Simulation summary

According to DFT-LDA, a zinc substitutional on bismuth (ZnBi) in NaBiF4 (R-3m) (substituted fraction x = 1/4) (remark: doubtful: the moment doesn't fit the electron count, so bands are partly filled on this k-mesh) has a calculated widest gap in the density of states around EF of 4.740 eV and a calculated energy of the lowest unoccupied state relative to the highest occupied state of 0.000 eV.
At the DFT (PBE) level, the (010) surface of B3N2P (Cm) (8.0 Å film) shows a surface energy of 1.5 J m-2.
According to DFT (PBE), Cd4HfSnO8 (P2/m) has a mean atomic volume of 13 Å³ per atom.
According to DFT (PBEsol), a (100)-oriented surface of ordered Si1.5Ge0.5C (Imm2) (6.2 Å thick) has a valence band maximum below the vacuum level of 5.2 eV.
At the DFT (PBEsol) level, Al2PAs (P3m1) shows a lattice parameter a of 3.933 Å, a lattice parameter c of 6.463 Å, a D_calc of 3.065 g/cm³, an average nearest-neighbour interatomic distance of 2.395 Å and a shortest interatomic contact of 2.378 Å.
According to DFT (PBEsol), a (001)-oriented surface of pyrite PdSe2 (6.2 Å thick) (remark: doubtful) has an electronic density of states near the Fermi level (within about 0.2 eV) of 0.281 states/eV per atom.
According to DFT-LDA, a copper substitutional on gold (CuAu) in β-Ti3Au (Pm-3n) (substituted fraction x = 1/8) has an electronic density of states near the Fermi level (within about 0.4 eV) of 1.187 states/eV per atom.
At the PET-OMAD-S (machine-learned potential) level, a (11-20)-oriented surface of GaBSb2 (R3m) (8.0 Å thick) shows a surface energy of 0.5 J m-2.
At the DFT (PBE) level, quartz-type GeO2 shows a calculated band gap Eg of 3.4 eV. In the lab, it shows a band gap of 6.6 eV (hexagonal, quartz type).
At the r²SCAN+D3(BJ) level, a (100)-oriented surface of ordered Hf0.5Zr0.5O2 (Pmmn) (3.6 Å thick) shows a CBM depth below vacuum of 2.2 eV.
According to DFT-LDA, TiVO4 (Cmmm) has an electronic density of states near the Fermi level (within about 0.4 eV) of 0.456 states/eV per atom, a near-EF spin polarization of 69.38 % and a maximum spin magnetic moment on a single atom of 0.673 μB.
At the DFT (PBEsol) level, an indium substitutional on tin (InSn) (site 2 of 2) in Ag5CuSn2 (Pm) (substituted fraction x = 1/8) shows an electronic density of states near the Fermi level (within about 0.4 eV) of 0.262 states/eV per atom.
At the PET-MAD-S 1.6+D3(BJ) (machine-learned potential) level, HfZr3Si4S4 (I4mm) shows a bulk modulus K of 129 GPa.
At the DFT (r2SCAN) level, a (10-11)-oriented surface of Li2ZrN2 (P-3m1) (10.0 Å thick) (remark: doubtful: it includes the strain energy of another functional's geometry) shows a surface energy of 2.3 J m-2.
According to DFT-LDA, a (11-20)-oriented surface of 9R-ZnS (3.8 Å thick) has a CBM depth below vacuum of 3.1 eV. In experiments on ZnS (phase not stated), the electron affinity is 3.9 eV (300 K).
According to MACE-MPA-0 (machine-learned potential), SnSi2CGe2 (P3m1) (remark: without LO-TO splitting) has a highest phonon wavenumber at q = 0 (without LO–TO splitting) of 573 1/cm.
At the DFT (r2SCAN) level, a (10-10)-oriented surface of NiMn (R-3m) (4.9 Å thick) (remark: doubtful) shows a surface energy of 3.0 J m-2.
At the DFT (PBEsol) level, Li4PCl (R-3m) shows a polycrystalline shear modulus in the Voigt-Reuss-Hill approximation of 18.38 GPa, an aggregate Young's modulus Y (VRH) of 43.94 GPa, a C11 of 68.39 GPa, a C12 of 12.98 GPa and a C13 of 7.79 GPa.
According to DFT-LDA, a sheet of In3GaS4 (remark: doubtful: it includes the strain energy of another functional's geometry) has a mixing energy relative to isostructural GaS and InS sheets of 15.45 meV per atom.
At the CHGNet 0.3.0 (machine-learned potential) level, a (010)-oriented surface of Ag3O4 (P21/c) (13.8 Å thick) shows a surface energy of 0.6 J m-2.
At the DFT (PBEsol) level, WNb3 (Pmmm) (under -0.8% of biaxial strain in the (100) plane ({110} on the underlying cubic axes)) shows an electronic density of states near the Fermi level (within about 0.4 eV) of 0.981 states/eV per atom.
At the rev-vdW-DF2 level, VCrO2Cl2 (Pmm2) shows a mean atomic volume of 16 Å³ per atom.
At the PBE+D3(BJ) level, InGa2N3 (Cm) (remark: doubtful: it includes the strain energy of another functional's geometry) shows a heat of formation of -0.4 eV per atom.
According to optB88-vdW, FeCo2 (P-3m1) (remark: doubtful: it includes the strain energy of another functional's geometry) has a heat of formation of 0.1 eV per atom.
At the PW91 level, rock-salt MgS (Fm-3m) (remark: doubtful: it includes the strain energy of another functional's geometry) shows a heat of formation of -1.5 eV per atom. As measured, it has a formation enthalpy of -82.2 kcal/mol (marked doubtful in source).
At the DFT (PBEsol) level, a (0001)-oriented surface of RuCo2 (P-3m1) (6.1 Å thick) (remark: not the ground state) shows an average nearest-neighbour interatomic distance of 2.497 Å, a film thickness (nucleus to nucleus) of 4.031 Å and a shortest interatomic contact of 2.497 Å.
At the DFT (PBE) level, a (11-20)-oriented surface of HfTaN2 (P-6m2) (9.1 Å thick) shows a calculated band gap Eg of 0.0 eV.
According to DFT-LDA, a (010)-oriented surface of ordered NiGe0.5Si0.5 (Pmc21) (11.2 Å thick) has an electronic density of states near the Fermi level (within about 0.2 eV) of 0.484 states/eV per atom.
At the DFT (PBEsol) level, a neutral antimony-on-arsenic antisite (SbAs) in ordered InP0.25As0.25Sb0.5 (P3m1) (biaxial ε∥ = -0.75%, (0001) plane in the ordered lattice's basis, cell size 32 atoms) shows a mean outward displacement of first-shell atoms from the defect site of 0.118 Å and a maximum displacement of a host atom from its unrelaxed position of 0.122 Å.
At the rVV10 level, a sheet of 2H-WTe2 (P63/mmc) (2 layers) shows a cleaving energy of 0.5 J m-2.
At the PBEsol+D3(BJ) level, a neutral tellurium-site vacancy (VTe) in Cd3Se2Te (Cmc21) (36-atom supercell, referenced to the pure elements) (remark: doubtful: it includes the strain energy of another functional's geometry) shows an E_f of 3.1 eV.
At the DFT-LDA level, a neutral Sc-on-Al antisite (site 2 of 2) in ScInAl2N4 (P3m1) (32-atom cell, from the pure elements) (remark: doubtful: it includes the strain energy of another functional's geometry) shows an E_f of -0.9 eV.